Computed values

## bare Ti(0001), reaction ZnEt2 → ZnEt* + Et* (dissociative adsorption), 1.19 nm² cell
r2SCAN+rVV10 results
remark: r2SCAN+rVV10's magnetism here may be an artefact
transition-state interatomic distance of the Zn–C bond broken in the reaction: 2.95 Å
lower bound on ν_imag at the transition state: 59 cm^-1